Within DFT (r2SCAN), EuYAl6(BO3)8 [C2] is found to have a hull distance of 0.0 meV per atom, a cohesive energy E_c of 6.67 eV atom⁻¹ and a volumetric mass density of 4.01 g/cm3.